transition-state theory on r²SCAN+rVV10 gives one N2 molecule in non-crystalline Hf2Si2O5N2 (at one cell's bottleneck, in a ring of 4 Hf, 2 Si, 1 N and 5 O atoms, centred 1.08 Å from the nearest atom of the undisturbed glass, closest contact N to O 2.35 Å) (remark: not checked against measurements; a learned potential made the glass; bonds of the glass change; for the intact gas, which may also react with the glass; the barrier is only a lower bound for its path; uncertain by an order of magnitude or more; a real film may be far more permeable) a log10 of that cell's dilute-gas permeability in mol/(m s Pa) at 25 °C of -79.5, a log10 of that cell's dilute-gas permeability in mol/(m s Pa) at 200 °C of -55.9, a log10 of that cell's dilute-gas permeability in mol/(m s Pa) at 400 °C of -43.9 and a log10 of that cell's dilute-gas permeability in mol/(m s Pa) at 900 °C of -31.7. transition-state theory on r²SCAN+rVV10 gives one triplet O2 molecule in non-crystalline GeSe2 (remark: not checked against measurements; a learned potential made the glass; the search can miss sites where the gas takes an electron or reacts; uncertain by an order of magnitude or more; a real film may be far more permeable; in some cells the top is approximate, as no saddle converged) a log₁₀[P/(mol m⁻¹ s⁻¹ Pa⁻¹)] for the dilute gas at 25 °C, 5-cell median of -22.0, a log₁₀[P/(mol m⁻¹ s⁻¹ Pa⁻¹)] for the dilute gas at 200 °C, 5-cell median of -19.2 and a log₁₀[P/(mol m⁻¹ s⁻¹ Pa⁻¹)] for the dilute gas at 400 °C, 5-cell median of -17.8. transition-state theory on PBE0-D3(BJ) on r²SCAN+rVV10 geometries predicts that one Ne atom in amorphous Zr2Al2O7 (remark: not checked against measurements; a learned potential made the glass; uncertain by an order of magnitude or more; a real film may be far more permeable; in some cells counted from a lower form of the glass) has a log₁₀[P/(mol m⁻¹ s⁻¹ Pa⁻¹)] for the dilute gas at 25 °C, 5-cell median of -65.0, a log₁₀[P/(mol m⁻¹ s⁻¹ Pa⁻¹)] for the dilute gas at 200 °C, 5-cell median of -46.2 and a log₁₀[P/(mol m⁻¹ s⁻¹ Pa⁻¹)] for the dilute gas at 400 °C, 5-cell median of -36.7. transition-state theory on r²SCAN+rVV10 gives one Kr atom in non-crystalline GeS2 (at the migration bottleneck of one glass model, centred 1.85 Å from the nearest atom before gas insertion, tightest contact 3.29 Å from guest Kr to host S) (remark: not checked against measurements; a learned potential made the glass; uncertain by an order of magnitude or more; a real film may be far more permeable) a log10 of that cell's dilute-gas permeability in mol/(m s Pa) at 25 °C of -25.4, a log10 of that cell's dilute-gas permeability in mol/(m s Pa) at 200 °C of -21.2 and a log10 of that cell's dilute-gas permeability in mol/(m s Pa) at 400 °C of -19.0. transition-state theory on r²SCAN+rVV10 predicts that one triplet O2 molecule in non-crystalline Y2Si2O7 (at the bottleneck of one simulation cell, centered 1.75 Å from the nearest atom of the unperturbed glass, shortest guest–host contact O···O 2.23 Å) (remark: not checked against measurements; a learned potential made the glass; bonds of the glass change; the search can miss sites where the gas takes an electron or reacts; what the saddle joins is unconfirmed; the barrier is only a lower bound for its path; the gas is partly an ion, which semilocal DFT favours; some of the gas's spin passes to the glass; one of the path's saddles is unconfirmed, so the barrier may be too low; a lower path may be missing; uncertain by an order of magnitude or more; a real film may be far more permeable) has a log10 of that cell's dilute-gas permeability in mol/(m s Pa) at 25 °C of -61.9, a log10 of that cell's dilute-gas permeability in mol/(m s Pa) at 200 °C of -44.8, a log10 of that cell's dilute-gas permeability in mol/(m s Pa) at 400 °C of -36.1 and a log10 of that cell's dilute-gas permeability in mol/(m s Pa) at 900 °C of -27.2. transition-state theory on PBE0-D3(BJ) on r²SCAN+rVV10 geometries gives one Ar atom in amorphous SnO2 (remark: not checked against measurements; a learned potential made the glass; uncertain by an order of magnitude or more; a real film may be far more permeable; in some cells a lower path may be missing, or what the saddle joins is unconfirmed, or the top is approximate, as no saddle converged) a log₁₀[P/(mol m⁻¹ s⁻¹ Pa⁻¹)] for the dilute gas at 25 °C, 5-cell median of -101.2, a log₁₀[P/(mol m⁻¹ s⁻¹ Pa⁻¹)] for the dilute gas at 200 °C, 5-cell median of -69.1 and a log₁₀[P/(mol m⁻¹ s⁻¹ Pa⁻¹)] for the dilute gas at 400 °C, 5-cell median of -52.9. transition-state theory on r²SCAN+rVV10 predicts that one Cl2 molecule in bond-switch-generated a-SiO2 of normal density (at one cell's bottleneck, in a ring of 8 Si and 8 O atoms, centred 2.34 Å from the nearest atom of the undisturbed glass, closest contact Cl to O 2.75 Å) (remark: not checked against measurements; the glass is a bond-switching model; uncertain by an order of magnitude or more; a real film may be far more permeable) has a log10 of that cell's dilute-gas permeability in mol/(m s Pa) at 200 °C of -23.0, a log10 of that cell's dilute-gas permeability in mol/(m s Pa) at 400 °C of -20.8 and a log10 of that cell's dilute-gas permeability in mol/(m s Pa) at 900 °C of -18.5. transition-state theory on rev-vdW-DF2 on r²SCAN+rVV10 geometries predicts that one He atom in non-crystalline As2Se3 (remark: not checked against measurements; a learned potential made the glass; uncertain by an order of magnitude or more; a real film may be far more permeable; in some cells a lower path may be missing, or the top is approximate, as no saddle converged) has a log₁₀[P/(mol m⁻¹ s⁻¹ Pa⁻¹)] for the dilute gas at 25 °C, 5-cell median of -21.7, a log₁₀[P/(mol m⁻¹ s⁻¹ Pa⁻¹)] for the dilute gas at 200 °C, 5-cell median of -18.4 and a log₁₀[P/(mol m⁻¹ s⁻¹ Pa⁻¹)] for the dilute gas at 400 °C, 5-cell median of -16.8. transition-state theory on r²SCAN on r²SCAN+rVV10 geometries gives one Kr atom in non-crystalline LaAlO3 (remark: not checked against measurements; a learned potential made the glass; uncertain by an order of magnitude or more; a real film may be far more permeable; in some cells a lower path may be missing, or what the saddle joins is unconfirmed, or the barrier is only a lower bound for its path) a log₁₀[P/(mol m⁻¹ s⁻¹ Pa⁻¹)] for the dilute gas at 25 °C, 5-cell median of -96.7, a log₁₀[P/(mol m⁻¹ s⁻¹ Pa⁻¹)] for the dilute gas at 200 °C, 5-cell median of -66.4 and a log₁₀[P/(mol m⁻¹ s⁻¹ Pa⁻¹)] for the dilute gas at 400 °C, 5-cell median of -51.0. transition-state theory on r²SCAN+rVV10 gives one HF molecule in non-crystalline SiOₓ of composition x = 1.75 (Si40O70 cell) (at the migration bottleneck of one glass model, centred 2.72 Å from the nearest atom before gas insertion, tightest contact 2.05 Å from guest H to host O) (remark: not checked against measurements; the glass is a bond-switching model; may hold only below about 10^3 Pa; uncertain by an order of magnitude or more; a real film may be far more permeable) a log10 of that cell's dilute-gas permeability in mol/(m s Pa) at 25 °C of -10.1. transition-state theory on r²SCAN+rVV10 predicts that one H2 molecule in non-crystalline In2O3 (at one cell's bottleneck, in a ring of 3 In and 3 O atoms, centred 1.84 Å from the nearest atom of the undisturbed glass, closest contact H to O 1.87 Å) (remark: not checked against measurements; a learned potential made the glass; for the intact gas, which may also react with the glass; a lower path may be missing; uncertain by an order of magnitude or more; a real film may be far more permeable) has a log10 of that cell's dilute-gas permeability in mol/(m s Pa) at 25 °C of -51.9, a log10 of that cell's dilute-gas permeability in mol/(m s Pa) at 200 °C of -37.8 and a log10 of that cell's dilute-gas permeability in mol/(m s Pa) at 400 °C of -30.7. transition-state theory on r²SCAN+rVV10 gives one H2O molecule in non-crystalline CaMgSi2O6 (at the migration bottleneck of one glass model, centred 1.93 Å from the nearest atom before gas insertion, tightest contact 1.53 Å from guest H to host O) (remark: not checked against measurements; a learned potential made the glass; bonds of the glass change; for the intact gas, which may also react with the glass; a lower path may be missing; uncertain by an order of magnitude or more; a real film may be far more permeable) a log10 of that cell's dilute-gas permeability in mol/(m s Pa) at 200 °C of -19.0, a log10 of that cell's dilute-gas permeability in mol/(m s Pa) at 400 °C of -18.1 and a log10 of that cell's dilute-gas permeability in mol/(m s Pa) at 900 °C of -17.1.